DFT results

gas-phase dissociation TeEtCl → TeEt + Cl / ωB97M-V//ωB97X-D3(BJ) (remark: not checked against measurements) / bond cleavage energy at 0 K 2.66 eV
the gas-phase dissociation CCl2Br → CCl2 + Br / CCSD(T)//ωB97X-D3(BJ) (remark: not checked against measurements) / bond cleavage energy at 0 K 2.12 eV
gas-phase dissociation GeEt2Cl2 → GeEt2Cl + Cl / B2GP-PLYP-D3(BJ)//ωB97X-D3(BJ) (remark: not checked against measurements) / bond cleavage energy at 0 K 4.29 eV
gas-phase dissociation Nb(OEt)3 → Nb(OEt)2 + OEt / r2SCAN-D4//ωB97X-D3(BJ) (remark: not checked against measurements; a structure keeps a stray imaginary mode) / bond cleavage energy at 0 K 3.80 eV
the gas-phase dissociation nPrCHO → CH3CH2CH2CO + H, parent molecule: butanal / B2GP-PLYP-D3(BJ)//ωB97X-D3(BJ) (remark: not checked against measurements) / bond cleavage energy at 0 K 3.65 eV
Si(CF₃)Cl₂ → Si(CF₃)Cl + Cl (gas phase) / r2SCAN-D4//ωB97X-D3(BJ) (remark: not checked against measurements) / bond cleavage energy at 0 K 3.57 eV
the gas-phase dissociation AsF5 → AsF4 + F / ωB97M-V//ωB97X-D3(BJ) (remark: not checked against measurements; unsure, as CCSD(T) disagrees) / bond cleavage energy at 0 K 4.20 eV
dissociation of gaseous RuCl(CO)₃ into RuCl(CO)₂ and CO / PBE0-D3(BJ)//ωB97X-D3(BJ) (remark: not checked against measurements) / bond cleavage energy at 0 K 1.27 eV